rev-vdW-DF2 run on elementary step *CH + *O → *C + *OH over Ru(10-11) finished: C-H separation at the saddle point for the dissociating bond = 1.45 Å, transition-state H–O distance for the bond being formed = 1.33 Å, ν_imag of the transition state (magnitude, slab frozen) = 1765 cm⁻¹, q_Bader(ads) at the TS = -1.32 e, ZPE correction to the forward barrier = -0.15 eV